Simulation summary

Crystal  Case  Method  Remark  Result
cyclo[CH2CH2CH2CH2CH2CH2CH2CH]* on Ru(0001)  -  optB88-vdW//rev-vdW-DF2  the same calculation in rev-vdW-DF2 missed its lab check  formation energy with CH4(g) and H2(g) as reference states 5.09 eV
adsorbed SiI2CH3 on Mo(110)  -  rev-vdW-DF2  this method missed its lab check  energy of formation from CH4(g), SiH4(g), HI(g) and H2(g) -2.82 eV
low-density amorphous InGaZnO4 (mass density 4.75 g/cm³) containing an F_i defect  mean over sites, Fermi level at the conduction band minimum, against ½F2  HSE06 (relaxed in HSE06)  a learned potential made the glass; not checked against measurements  E_form, charge state -1 -3.42 eV
RhCl(CO) adsorbed on O-precovered Rh(111) with 7.9 O atoms per nm²  1.01 nm² cell  optB88-vdW//rev-vdW-DF2  the same calculation in rev-vdW-DF2 missed its lab check on clean surfaces; the layer rearranges into a higher form than its reference, and a lower one may exist; the search may have missed a lower arrangement of the layer  formation energy w.r.t. Rh(s) + CH4(g) + H2O(g) + HCl(g) + H2(g) 1.93 eV; weakening of adsorption relative to the clean surface (positive if weaker) 1.68 eV
Ir(CH2CHCH2) adsorbed on Ir(211)  -  optB88-vdW//rev-vdW-DF2  the same calculation in rev-vdW-DF2 missed its lab check  E_form (ref. Ir(s), CH4(g), H2(g)) 1.53 eV